Simulation summary

We ran PBEsol+D3 on C10H6Se2 [P-1] (-1% biaxial strain in the (001) plane) and found that its calculated energy gap is 2.33 eV.
When YCuPb [P63/mmc] is calculated with rev-vdW-DF2, the cell volume per atom is 22.3 Å^3/atom.
When Li2CuBiS4 [I-42m] is calculated with r2SCAN meta-GGA, the mass per unit volume is 4.024 g/cm³, the average nearest-neighbor distance is 2.349 Å, the length of lattice vector a is 5.504 Å, the c is 11.30 Å and the average distance from the Bi site to its 4 nearest neighbors is 2.521 Å.
We ran DFT (PBEsol) on a free-standing 2D crystal of CdSnSeTe (+1% biaxial strain in its plane) and found that its calculated E_g^dir is 0.497 eV.
When In2AlSe4 [I-4] is calculated with MS-B86bl, the enthalpy of formation is -0.54 eV/atom.
We ran DFT (PBEsol) on In2ScPd3 [P4/mmm] and found that its enthalpy of formation is -0.68 eV/atom.
When Rh8Cu [I4/mmm] (+1.5% shear strain between [001] and [100]) is calculated with GAM, the mean density of states in a window of roughly ±0.2 eV centred on E_F is 1.866 states/eV per atom.
When Zr3CuP [Cmcm] is calculated with PET-MAD-S 1.6 (machine-learned potential), the enthalpy of formation is -0.66 eV/atom.
When TiAl2 [I41/amd] (+1.5% biaxial strain in the (001) plane) is calculated with r2SCAN meta-GGA, the mean density of states in a window of roughly ±0.4 eV centred on E_F is 0.422 states/eV per atom, the ΔE vs. the undeformed cell is 5.064 meV per atom and the average in-plane stress (tensile positive) is 3.510 GPa.
When MnFeNi4Ga2 [P4/mmm] is calculated with DFT-LDA, the C13 is 190.6 GPa, the C33 is 265.9 GPa, the C44 is 117.1 GPa, the maximum spin magnetic moment on a single atom is 2.992 Bohr magnetons, the magneto-crystalline anisotropy energy per atom (positive values indicate an easy axis) is -0.065 meV per atom and the magneto-crystalline anisotropy energy (MAE) per volume (positive values favour an easy axis) is -0.952 MJ/m³.
When AgPSe [Pnma] (-1.6% biaxial strain in the (001) plane) is calculated with r2SCAN meta-GGA, the mean density of states in a window of roughly ±0.4 eV centred on E_F is 0.106 states/eV per atom, the ΔE vs. the undeformed cell is 2.608 meV per atom and the average in-plane stress (tensile positive) is -1.143 GPa.
We ran rev-vdW-DF2 on ordered HfS0.5Te1.5 [C2/m] (+2% biaxial strain in the (100) plane) and found that its cell volume per atom is 30.2 Å^3/atom.
When LaHgPb [P63mc] is calculated with DFT (PBEsol), the mean density of states in a window of roughly ±0.2 eV centred on E_F is 0.605 states/eV per atom, the Hill-averaged shear modulus G_H is 21.75 GPa, the Young's modulus E in the Hill approximation is 57.62 GPa, the C11 is 90.81 GPa, the C12 is 62.59 GPa and the C13 is 33.45 GPa.
We ran r2SCAN meta-GGA on MoSn4C5 [P3m1] and found that its enthalpy of formation is 0.75 eV/atom.
When C6H8O4 [P1] is calculated with rVV10 (remark: doubtful), the effective mass of electrons is 2.54 m_0.
We ran r2SCAN meta-GGA on Y2Cd3Si2 [C2/m] (on the lattice of Y2Al3Si2) and found that its calculated energy gap is 0.00 eV.